Relaxed structures from a DFT study of the aqueous cleavage of the Si-O bond of Si(OH)F2-OH by H2PO4⁻; 3 further explicit waters

They can include metastable forms and fragments. Learned potentials proposed many of the starting structures.

The reactants' complex (2 F, 10 H, 9 O, 1 P and 1 Si atoms, charge -1, singlet), relaxed in B3LYP-D4 in a continuum of water:
23
pbc="F F F"
O 0.624 3.19 -2.112
Si 1.906 2.333 -2.54
F 3.21 3.26 -2.391
F 1.883 2.045 -4.122
O 2.134 0.947 -1.768
O -1.475 1.041 1.546
P -0.974 0.81 0.054
O 0.455 0.295 0.072
O -1.933 -0.295 -0.573
O -1.214 2.089 -0.698
O -1.447 -2.798 0.146
O 0.812 -1.98 1.442
O -0.975 -0.935 3.228
H -0.113 2.764 -1.552
H 1.482 0.669 -1.04
H 0.834 -1.135 0.919
H -1.747 -1.247 -0.302
H -0.57 -2.708 0.588
H -1.289 -3.359 -0.629
H 1.725 -2.292 1.525
H -0.29 -1.433 2.719
H -1.728 -1.541 3.301
H -1.31 0.28 2.186

The products' complex (2 F, 10 H, 9 O, 1 P and 1 Si atoms, charge -1, singlet), relaxed in B3LYP-D4 in a continuum of water:
23
pbc="F F F"
O 0.957 1.71 1.968
Si 1.5 0.277 2.393
F 3.1 0.31 2.394
F 1.123 -0.064 3.91
O -1.093 1.958 0.471
O 0.977 -0.975 1.522
P 1.075 -1.595 0.02
O -0.349 -1.821 -0.417
O 1.752 -0.422 -0.815
O 2.007 -2.754 0.062
O 0.072 1.298 -1.937
O -2.325 -0.452 0.849
O -1.453 -0.79 -2.661
H 0.121 1.823 1.377
H -0.724 1.838 -0.435
H -1.05 -1.26 -1.887
H 1.133 0.262 -1.212
H 0.41 1.882 -2.633
H -0.525 0.637 -2.379
H -1.612 -1 0.433
H -1.613 1.129 0.633
H -1.161 -1.285 -3.441
H -2.322 -0.705 1.785

An intermediate (2 F, 10 H, 9 O, 1 P and 1 Si atoms, charge -1, singlet), relaxed in B3LYP-D4 in a continuum of water:
23
pbc="F F F"
O 2.261 -0.58 0.48
Si 1.173 -0.572 -0.76
F 1.614 -0.49 -2.322
F 1.115 -2.274 -0.838
O 1.354 1.284 -0.724
O -0.464 -0.472 -0.56
P -1.591 0.09 0.424
O -2.337 1.192 -0.273
O -2.57 -1.165 0.546
O -0.968 0.41 1.756
O 0.981 2.238 1.677
O -1.076 -3.379 0.575
O -0.628 2.516 -1.895
H 2.481 -1.461 0.819
H 1.675 2.008 2.314
H -1.346 2.072 -1.366
H 0.241 1.59 1.841
H -0.748 -3.637 1.451
H 0.651 1.781 -1.262
H -2.071 -2.029 0.638
H -0.285 -3.07 0.09
H -0.784 2.257 -2.816
H 1.321 1.691 0.205

An intermediate (2 F, 10 H, 9 O, 1 P and 1 Si atoms, charge -1, singlet), relaxed in B3LYP-D4 in a continuum of water:
23
pbc="F F F"
O 1.68 0.53 -1.299
Si 1.86 0.456 0.345
F 1.418 1.757 1.242
F 3.433 1.097 0.21
O 2.45 -0.89 1.157
O -2.309 -0.355 0.498
P -0.96 -0.82 -0.167
O 0.203 -0.203 0.631
O -0.97 -2.368 0.082
O -0.889 -0.478 -1.629
O 1.097 -3.206 1.358
O -1.536 2.102 -2.287
O -2.843 2.156 0.093
H 0.818 0.21 -1.64
H -2.529 0.631 0.372
H 3.415 -0.905 1.244
H -0.171 -2.736 0.61
H 1.645 -2.377 1.348
H 0.905 -3.378 2.293
H -0.707 2.603 -2.308
H -1.264 1.166 -2.12
H -2.383 2.721 0.733
H -2.363 2.287 -0.767
